Calculated properties

Q: What does GGA-PBEsol give for SrAu2Zn2 in P4/nmm (fixed SrAu2Al2 cell)?
A: The B0 is 73 GPa.

Q: What does PET-MAD-S 1.6 (machine-learned potential) give for ordered BaS0.25Se0.75 in R-3m?
A: The B0 is 41 GPa.

Task: estimate the EAM (force field) result for Ta2Ni2Al in P4/mbm.
Answer: B0 194 GPa

Task: estimate the SG4 result for NaLi2IrH6 in P-3m1.
Answer: B0 25 GPa